First-principles data

Boltzmann equation in r2SCAN, with La's mass set to 24.3 predicts that LaRhTeO₆ [P3̄1c, trigonal] (temperature: 300, mass of: La, mass: 24.3) has an orientation-averaged phonon thermal conductivity at room temperature from the Boltzmann transport equation using r²SCAN and a modified mass for one element of 12.02 W m⁻¹ K⁻¹, a maximum directional κL at room temperature from the r2SCAN phonon Boltzmann transport equation with one element's mass modified of 14.14 W m⁻¹ K⁻¹, a lattice thermal conductivity along the least conductive direction at room temperature (BTE, r2SCAN, one element's atomic mass modified) of 7.78 W m⁻¹ K⁻¹, a ratio of κph along the most conductive direction to that along the least conductive at room temperature with one element assigned a different mass (Boltzmann transport, r²SCAN meta-GGA) of 1.82, an isotopically pure average lattice thermal conductivity at room temperature (r2SCAN, BTE, one element's mass changed) of 12.11 W m⁻¹ K⁻¹ and a mean relative phonon linewidth at room temperature (BTE, r2SCAN, one element's mass changed) of 1.07 %. DD-r2SCANH with spin-orbit coupling predicts that BaZn₂O₃ [Immm, orthorhombic] has a minimum direct energy gap less the fundamental gap with the dielectric-dependent hybrid DD-r²SCANH of 0.55 eV. HSE06 predicts that Sr₃Al₂O₆ [I4/mmm, tetragonal] has a calculated minimum vertical gap between the valence and conduction bands of 3.87 eV and a calculated E_gap with SO coupling of 3.65 eV. Measurements on Sr3Al2O6 (Pa-3) find a band gap of 6.3 eV. r2SCAN gives VSbO₅ [Cc, monoclinic] an incompressibility of 39 GPa. r2SCAN+rVV10, for the best-conducting or the mean polarisation predicts that Ho₂ZnSb₄ [P4̄m2, tetragonal] (remark: above a zero of ε1 at 1.67 eV that is too damped to count) has a ħω_p of the lowest plasmon (most conductive polarisation or polarisation average) of 15.12 eV. r2SCAN gives 2H-YCuO2 [P63/mmc] a total magnetic moment per atom of 0.00 μB per atom. r2SCAN+rVV10 gives the (111) surface of HgIn4Te3 [P2/c] a vacuum work function of 4.30 eV. r2SCAN+D4 gives CdI2-type RhTe₂ a rigidity modulus of 20 GPa and a Young's modulus of 55 GPa. PBEsol with the coupling to phonons gives BaPdGa₆ [P4/mmm, tetragonal] a linear specific heat coefficient of 8.45 mJ/(mol K²). r2SCAN gives DyHg₆ [P4/mmm, tetragonal] (remark: 4f moments left out) a total magnetic moment per atom of 0.00 μB per atom. r2SCAN+U gives BaCu₈Mg₂V₆O₂₆ [Pm, monoclinic] a crystallographic density Dx of 4.46 g/cm3 and an E_hull (compound itself excluded from the hull) of 19 meV atom⁻¹. AMSET without the carriers' screening of phonons (r2SCAN's bands fitted to HSE06's, with spin-orbit coupling) gives AgCdGaTe3 [Cc] (temperature: 600, bands: hse06, carriers: electrons, doping: 19) an electron mobility at 600 K (AMSET) of 421 cm2/V·s, an electron mobility μe at 600 K along the second-highest-mobility axis (AMSET) of 438 cm2/V·s, a relative contribution of polar optical phonons to electron scattering in the pure crystal at 600 K of 93 %, a 1/τ_POP (electrons, pure crystal, 600 K) of 33.7 per ps, an electron mobility at n = 10¹⁹ cm⁻³ and 600 K (AMSET) of 229 cm2/V·s and an electrical conductivity σ calculated with AMSET for 10¹⁹ cm⁻³ electron doping at 600 K of 368 S/cm.